r2SCAN gives a freestanding [100]-oriented nanowire, 0.94 nm in diameter, of RhSi (rhodium silicide) (Pnma, no. 62) (modeled as a periodic Rh14Si14 cell of 28 atoms) (remark: not checked against measurements; partly reconstructed from the ideal cut) an excess energy over the bulk crystal (0 K) of 0.695 eV/atom and an excess energy per nominal surface area (0 K) of 1.91 J/m².
RPBE on rescaled r2SCAN geometries predicts that an isolated 1.76 nm thick (0001) slab of NbSi2 (niobium disilicide) (P6222, no. 180) (8-layer slab) (remark: not checked against measurements) has an excess energy over the bulk crystal (0 K) of 0.222 eV/atom and an excess energy per nominal surface area (0 K) of 2.10 J/m².
PBEsol on rescaled r2SCAN geometries gives an isolated 0.47 nm thick (110) slab of HfSi2 (hafnium disilicide) (Cmcm, no. 63) (8-layer slab, Si-terminated on both sides, outermost Si–Si interlayer spacing 0.38 Å before relaxation) (remark: not checked against measurements) an excess energy over the bulk crystal (0 K, surplus atoms referred to diamond Si) of 0.729 eV/atom and an excess energy per nominal surface area (0 K, surplus atoms referred to diamond Si) of 1.73 J/m².
PBEsol on rescaled r2SCAN geometries gives a free-standing 1.86 nm thick (101) film of Ru2Al3 (I4/mmm) (31 atomic layers, both faces Al-terminated and cut 0.58 Å above the next Al layer) (remark: not checked against measurements) an excess energy over the bulk crystal (0 K, surplus atoms referred to Al metal) of 0.169 eV/atom and an excess energy per nominal surface area (0 K, surplus atoms referred to Al metal) of 1.87 J/m².
RPBE on rescaled r2SCAN geometries predicts that a free-standing 1.7 nm thick (110) film of AuAl2 (Fm-3m) (8 atomic layers) (remark: not checked against measurements) has an excess energy over the bulk crystal (0 K) of 0.140 eV/atom and an excess energy per nominal surface area (0 K) of 1.03 J/m².
PBEsol on rescaled r2SCAN geometries predicts that a free-standing 1.47 nm diameter [100] nanowire of TiSi2 (Cmcm) (42 atoms per repeat, as Ti14Si28) (remark: not checked against measurements) has an excess energy over the bulk crystal (0 K) of 0.510 eV/atom and an excess energy per nominal surface area (0 K) of 2.14 J/m².
r2SCAN predicts that an isolated 1.16 nm thick (0001) slab of Ti (titanium) (P63/mmc, no. 194) (5-layer slab) (remark: not checked against measurements; magnetic here, unlike the bulk, perhaps spuriously) has an excess energy over the bulk crystal (0 K) of 0.369 eV/atom and an excess energy per nominal surface area (0 K) of 1.98 J/m².
r2SCAN predicts that an isolated 0.44 nm thick (101) slab of Al3Zr (zirconium trialuminide) (I4/mmm, no. 139) (D0_23, 9 layers, both faces aluminum-terminated, cutting plane 0.49 Å above the next aluminum layer) (remark: not checked against measurements; the relaxation wasn't fully converged; magnetic here, unlike the bulk, perhaps spuriously) has an excess energy over the bulk crystal (0 K, surplus atoms referred to Al metal) of 0.880 eV/atom and an excess energy per nominal surface area (0 K, surplus atoms referred to Al metal) of 1.80 J/m².
PBEsol on rescaled r2SCAN geometries predicts that a freestanding [2-1-10]-oriented nanowire, 0.85 nm in diameter, of Al3Ir (P63/mmc, no. 194) (modeled as a periodic Al12Ir4 cell of 16 atoms) (remark: not checked against measurements; partly reconstructed from the ideal cut) has an excess energy over the bulk crystal (0 K) of 0.740 eV/atom and an excess energy per nominal surface area (0 K) of 1.66 J/m².
r2SCAN predicts that an isolated 1.34 nm thick (0001) slab of Re (rhenium) (P63/mmc, no. 194) (6-layer slab) (remark: not checked against measurements) has an excess energy over the bulk crystal (0 K) of 0.375 eV/atom and an excess energy per nominal surface area (0 K) of 2.73 J/m².
PBEsol on rescaled r2SCAN geometries predicts that a freestanding [111]-oriented nanowire, 1.32 nm in diameter, of CoSi (cobalt monosilicide) (P213, no. 198) (modeled as a periodic Co49Si49 cell of 98 atoms) (remark: not checked against measurements) has an excess energy over the bulk crystal (0 K) of 0.567 eV/atom and an excess energy per nominal surface area (0 K) of 2.84 J/m².
r2SCAN gives a freestanding [0001]-oriented nanowire, 0.84 nm in diameter, of Ni2Al3 (P-3m1, no. 164) (modeled as a periodic Al12Ni8 cell of 20 atoms) (remark: not checked against measurements) an excess energy over the bulk crystal (0 K) of 0.851 eV/atom and an excess energy per nominal surface area (0 K) of 2.12 J/m².
RPBE on rescaled r2SCAN geometries gives a free-standing 1.41 nm thick (112) film of Al3Hf (I4/mmm) (D022 structure, 6 atomic layers) (remark: not checked against measurements) an excess energy over the bulk crystal (0 K) of 0.216 eV/atom and an excess energy per nominal surface area (0 K) of 1.40 J/m².
RPBE on rescaled r2SCAN geometries gives a freestanding [110]-oriented nanowire, 0.64 nm in diameter, of Mo3Al (Pm-3n, no. 223) (modeled as a periodic Al4Mo11 cell of 15 atoms) (remark: not checked against measurements) an excess energy over the bulk crystal (0 K, surplus atoms referred to Al metal) of 1.505 eV/atom and an excess energy per nominal surface area (0 K, surplus atoms referred to Al metal) of 2.52 J/m².
RPBE on rescaled r2SCAN geometries predicts that a freestanding [100]-oriented nanowire, 0.59 nm in diameter, of ZrSi2 (zirconium disilicide) (Cmcm, no. 63) (modeled as a periodic Zr2Si4 cell of 6 atoms) (remark: not checked against measurements) has an excess energy over the bulk crystal (0 K) of 1.306 eV/atom and an excess energy per nominal surface area (0 K) of 1.82 J/m².
PBEsol on rescaled r2SCAN geometries predicts that an isolated 3.1 nm thick (110) slab of PtAl (P213, no. 198) (54 atomic planes thick, aluminum outermost on each side, initially 0.65 Å from the aluminum–platinum plane beneath) (remark: not checked against measurements) has an excess energy over the bulk crystal (0 K) of 0.117 eV/atom and an excess energy per nominal surface area (0 K) of 2.01 J/m².
r2SCAN gives a freestanding [0001]-oriented nanowire, 0.65 nm in diameter, of TaSi2 (tantalum disilicide) (P6222, no. 180) (modeled as a periodic Ta5Si10 cell of 15 atoms) (remark: not checked against measurements; partly reconstructed from the ideal cut) an excess energy over the bulk crystal (0 K) of 1.084 eV/atom and an excess energy per nominal surface area (0 K) of 1.95 J/m².
RPBE on rescaled r2SCAN geometries predicts that an isolated 1.23 nm thick (11-20) slab of Cu2Al3 (P-3m1, no. 164) (6-layer slab) (remark: not checked against measurements) has an excess energy over the bulk crystal (0 K) of 0.125 eV/atom and an excess energy per nominal surface area (0 K) of 0.82 J/m².
RPBE on rescaled r2SCAN geometries gives an isolated 1.01 nm thick (110) slab of Nb3Al (triniobium aluminide) (Pm-3n, no. 223) (11-atomic-layer slab, Nb-terminated on both sides, unrelaxed spacing of 0.92 Å to the subsurface Al layer) (remark: not checked against measurements) an excess energy over the bulk crystal (0 K, surplus atoms referred to Al metal) of 0.383 eV/atom and an excess energy per nominal surface area (0 K, surplus atoms referred to Al metal) of 1.74 J/m².
PBEsol on rescaled r2SCAN geometries gives an isolated 3.05 nm thick (10-10) slab of TaN (tantalum nitride) (P-6m2, no. 187) (asymmetric slab of 24 atomic layers, Ta-terminated top surface) (remark: not checked against measurements) an excess energy over the bulk crystal (0 K) of 0.133 eV/atom and an excess energy per nominal surface area (0 K) of 3.04 J/m².
PBEsol on rescaled r2SCAN geometries gives a freestanding [0001]-oriented nanowire, 1.25 nm in diameter, of Pt2Al3 (P-3m1, no. 164) (modeled as a periodic Al24Pt16 cell of 40 atoms) (remark: not checked against measurements) an excess energy over the bulk crystal (0 K) of 0.550 eV/atom and an excess energy per nominal surface area (0 K) of 1.73 J/m².
RPBE on rescaled r2SCAN geometries predicts that a freestanding [0001]-oriented nanowire, 0.97 nm in diameter, of Pd2Al3 (P-3m1, no. 164) (modeled as a periodic Al14Pd10 cell of 24 atoms) (remark: not checked against measurements) has an excess energy over the bulk crystal (0 K, surplus atoms referred to Pd metal) of 0.493 eV/atom and an excess energy per nominal surface area (0 K, surplus atoms referred to Pd metal) of 1.17 J/m².
RPBE on rescaled r2SCAN geometries predicts that an isolated 1.17 nm thick (101) slab of Ta2Si (ditantalum silicide) (I4/mcm, no. 140) (18-atomic-layer slab, Ta-terminated on both sides, unrelaxed spacing of 0.34 Å to the subsurface Si layer) (remark: not checked against measurements) has an excess energy over the bulk crystal (0 K) of 0.419 eV/atom and an excess energy per nominal surface area (0 K) of 2.41 J/m².
r2SCAN predicts that a freestanding [110]-oriented nanowire, 0.48 nm in diameter, of W2N (ditungsten nitride) (I41/amd, no. 141) (modeled as a periodic W6N3 cell of 9 atoms) (remark: not checked against measurements; partly reconstructed from the ideal cut; magnetic here, unlike the bulk, perhaps spuriously) has an excess energy over the bulk crystal (0 K) of 1.685 eV/atom and an excess energy per nominal surface area (0 K) of 2.67 J/m².
RPBE on rescaled r2SCAN geometries predicts that an isolated 1.9 nm thick (0001) slab of VSi2 (vanadium disilicide) (P6222, no. 180) (9-layer slab) (remark: not checked against measurements) has an excess energy over the bulk crystal (0 K) of 0.163 eV/atom and an excess energy per nominal surface area (0 K) of 1.93 J/m².
RPBE on rescaled r2SCAN geometries gives an isolated 3.01 nm thick (111) slab of TiAl (titanium aluminide) (P4/mmm, no. 123) (13-atomic-layer film, indexed in the four-atom cell setting) (remark: not checked against measurements) an excess energy over the bulk crystal (0 K) of 0.105 eV/atom and an excess energy per nominal surface area (0 K) of 1.54 J/m².